First-principles data

crystal	system	theory	remark	result
a-ZrO2 on a-Al2O3	Zr atom (bonded to 1 H at 2.01 Å and 7 O at 2.08 to 2.48 Å; bonded to the added H; 4.9 Å into the amorphous ZrO2 from the interface) at interstitial H (charge -1; 5.2 Å into the amorphous ZrO2 from the interface) in a stack	HSE06 ΔSCF	atoms' shifts narrowly missed their lab check; one small model of the interface; includes a wider rearrangement of the stack	Zr 3d chemical shift relative to the same atom in the absence of the defect -0.34 eV
a-Hf0.5Zr0.5O2 on a-SiO2	Zr atom (bonded to 5 O at 1.94 to 2.25 Å and 1 Si at 2.88 Å; 2.0 Å from the defect's centre; 1.2 Å into the amorphous Hf0.5Zr0.5O2 from the interface) at an O vacancy (charge 0; 0.3 Å into the amorphous Hf0.5Zr0.5O2 from the interface) in a stack	PBEsol ΔSCF on HSE06 geometries	atoms' shifts narrowly missed their lab check; one small model of the interface	Zr 3d chemical shift relative to the same atom in the absence of the defect -0.25 eV; initial-state part of the defect-induced Zr 3d BE shift (same atom, with vs. without the defect) 0.01 eV; final-state (screening) contribution to the Zr 3d binding energy shift relative to the same atom in the defect-free structure -0.26 eV
zircon (ZrSiO4)	fluorine–vacancy complex (F_O–v_Si), charge -3, atom: Zr with 7 O at 1.99 to 2.42 Å and 1 F at 2.23 Å, 2.2 Å from the defect	r²SCAN ΔSCF	such values missed their lab check, which had only other elements	Zr 3d XPS chemical shift relative to the defect-free host -1.10 eV; initial-state component of the zirconium 3d XPS chemical shift, referenced to the defect-free host -1.15 eV; screening contribution to the Zr 3d binding-energy shift with respect to the pristine crystal 0.05 eV